Simulation summary

At the r²SCAN level, an H atom (neighbours Ga at 1.56 Å (which has 3 O); nearest O at 2.25 and 2.35 Å) at interstitial H (charge -1; as H on metal; nearest metals Ga at 1.6 Å, Ga at 2.3 Å, Ga at 2.5 Å, Ga at 2.7 Å and Ga at 3.0 Å) in amorphous In-Ga-Zn oxide (In:Ga:Zn = 2:3:1) (remark: such values missed their lab check, which had only other elements; a learned potential made the glass; usually not the lowest form at this charge) shows a ²H quadrupolar coupling constant (C_Q) of 0.076 MHz and a quadrupolar asymmetry parameter η_Q of 0.17.

At the rev-vdW-DF2 level, the band of the rock of CH3 bonded to N (mixed with the antisymmetric deformation of CH3 bonded to N; the highest in wavenumber of 3 such; one mode per cell) at the reacting site after the step Si-H* + Mo(NtBu)2(NMe2)2 → Si-Mo(NtBu)2(NMe2)* + HNMe2 on H–Si(100)(2×1) with one Si–H bond per dimer atom (lateral cell size 1.2 nm²) (remark: the product may have lower forms) shows a vibrational frequency in the harmonic approximation of 1230 cm-1.

At the RPBE//rev-vdW-DF2 level, the NHN/Ir(100) adsorption system (remark: the same calculation in rev-vdW-DF2 missed its lab check) shows a formation energy relative to NH3(g) and H2(g) of 1.62 eV.

At the PBEsol at r2SCAN's lattice level, a Li substitutional on In (Li_In) in bixbyite In2O3 (charge 0, C2 symmetry, local vibrational mode: the 3rd highest of 3, in a phonon gap) (remark: its lab check passed, but had no case like this; may lie within the host's longitudinal optical band) shows a harmonic wavenumber for a supercell of 80 lattice sites with single-k-point sampling of 261 cm-1.

According to PBEsol ΔSCF on r2SCAN+rVV10 geometries, a Si atom (bonded to H and 3 Cl) of intact adsorbed SiHCl3 on clean anatase-TiO2(101) slab (coverage 0.86 × 10¹⁴ cm⁻²) (remark: not checked against measurements; at best metastable, as a reacted form is lower) has a Si 2p3/2 core-level shift relative to Si bonded to H and 3 Cl in gas-phase SiHCl3 of -0.69 eV.

According to r2SCAN on HSE06 geometries, C on O's site next to a vacancy of O in beta-Ga2O3 [C2/m] (charge -1, spin 1/2, on the O site with 3 Ga at a mean 1.91 Å and the O site with 4 Ga at a mean 2.01 Å, about Cs symmetry) (remark: this charge is never the stable one) has a net spin magnetization summed over all C sites of 0.06 electrons, a net spin magnetization summed over all Ga sites of 0.61 electrons and a net spin magnetization summed over all O sites of 0.33 electrons.

According to ωB97M-V/C-PCM//B3LYP-D4, hydrolytic Si–N scission mediated by aqueous H3PO4 in a Si(NH2)(OH)2-NHSiH3 cluster representing silicon nitride (3 additional explicit H₂O, etchant at 1 mol L⁻¹, associative reaction path) (remark: this method missed its lab check; another of the molecules may react from a side branch more easily; ωB97M-V's Si-N barriers are far below those from measured etch rates) has a Gibbs free energy barrier at 25 °C (largest rise from the reactants or any preceding minimum) of 29.7 kJ mol⁻¹ and a base-10 logarithm of the per-bond Eyring rate in s⁻¹ at 25 °C and an etchant concentration of 1 mol L⁻¹ of 7.6.

According to r2SCAN ΔSCF on r2SCAN+rVV10 geometries, a C atom (in C8H27HfN4; bonded to 3 H and N; one of 8 alike) of reacted Hf(NMe2)4 (turned into C8H27HfN4 (with H3 from the slab, on O)) on (111) surface of TiN with a full oxygen overlayer where the next nitrogen layer would lie and hydrogen on every third oxygen atom (coverage 0.62 × 10¹⁴ cm⁻²) (remark: its lab check passed, but had no case like this; an idealized termination; other products may be lower; the hole is probably overscreened in this small cell) has an E_B(C 1s) (E_F = 0, calibrated to one experimental line) of 287.33 eV.

At the r2SCAN on HSE06 geometries level, the vacancy–Ti complex (Va_O–Ti_Hf) in polar orthorhombic HfO2 [Pca2_1, no. 29] (charge -1, spin 1/2, on the O site with 4 Hf at a mean 2.18 Å, about C1 symmetry, nucleus: Hf with 6 O at 2.05 to 2.22 Å, 3.35 Å from the atom with the most spin, mean of 2 alike) (remark: the electron may be partly the host's own) shows a site spin magnetisation (Voronoi-cell integration) of -0.008 electrons.

According to HSE06, the Y–Hf complex (Y_Al–Hf_Al) in sapphire (Al2O3) (energetically preferred configuration in each charge state) (remark: not checked against measurements) has a relaxation volume in charge state 0 of 25.1 Å^3.

At the rev-vdW-DF2 level, an ordered monolayer of the carboxylic acid C19H38O2 (R-COOH → RCOO* + ½ H2, R = octadecyl) on bare WC(0001), ending in W (remark: this kind of calculation missed its lab check; at one density or more, a carboxylate has bent over, and binds through its carbon too) shows a packing density with the lowest energy per molecule among 3.9, 4.55 and 5.47 of 5.47 molecules/nm².

At the ωB97M-V/SMD//B3LYP-D4 level, the third transition state in the aqueous cleavage of the Si-N bond of Si(NH2)2-NH in the ring Si(NH2)2NH(SiH2NH) (a cluster model of silicon nitride) by water (helped by H3PO4) (3 further explicit waters, etchant at 1 mol/L, associative path; at this point: H transfer) shows a Wiberg index of the scissile Si–N bond to the leaving group of 0.60, an IAO charge on the central Si atom of 1.73 e and an IAO partial charge of the leaving nitrogen atom of -1.17 e.